DFT results

| crystal | symmetry | system | method | remark | ionization potential (IP) [eV] |
|---|---|---|---|---|---|
| (110)-oriented NaO surface | Cmce, no. 64 | film 8.6 angstroms in thickness | DFT-r2SCAN | - | 3.44 |
| ScRbS2 | - | film, in (11-20) orientation,, around 10 angstroms thick, outermost rubidium swapped out for cesium | HISS | - | 4.90 |
| (001)-oriented SnSSe surface | F-43m, no. 216 | film 10.6 angstroms in thickness | WC | - | 5.83 |
| (11-20)-oriented SnPbTe2 surface | R3m, no. 160 | film 8.8 angstroms in thickness | DFT-PBEsol | - | 4.52 |
| LaFAt2 | R3m | sheet, 1 layer | rVV10 | - | 5.82 |
| SrMg3SnN4 | Cm | (010) surface, 6.9 Å film | DFT-HSE06 | - | 4.33 |
| (100)-oriented SnCdK2S4 surface | C2, no. 5 | film 14.2 angstroms in thickness | HISS | - | 6.75 |
| AgBSe2 | - | Ga substituting for B in a sheet, 1 in 8 | DFT-HSE06 | doubtful | 6.09 |
| (100)-oriented HgCd2S2Te surface | Imm2, no. 44 | film 12.9 angstroms in thickness | DFT-r2SCAN | - | 5.71 |
| Ga2GeO5 | Cmcm | (001) surface, 14.4 Å film | DFT-HSE06 | - | 7.85 |
| (001)-oriented trirutile-type Bi2MgO6 surface | - | film 9.8 angstroms in thickness | DFT-HSE06 | - | 7.95 |
| (11-20)-oriented ordered In0.5Al0.5As0.25Sb0.75 surface | P3m1, no. 156 | film 11.0 angstroms in thickness | DFT-r2SCAN | - | 5.05 |
| (10-11)-oriented Mn2SrF6 surface | P-31m, no. 162 | film 14.0 angstroms in thickness | HISS | - | 7.26 |
| Na4TlI5 | Immm | (100) surface, 9.1 Å film | DFT-PBEsol | - | 5.00 |
| (110)-oriented Ta2Ba2O7 surface | C2/m, no. 12 | film 18.6 angstroms in thickness | DFT-PBEsol | - | 6.15 |
| InAuZrTe3 | P21/m | (010) surface, 8.1 Å film | HISS | - | 5.44 |